First-principles data

We ran r²SCAN on hexagonal YHSe in P-6m2 and found that its E_form is -1.66 eV atom⁻¹.

When SrPt5 in P6/mmm is calculated with r²SCAN, the E_form is -0.60 eV atom⁻¹.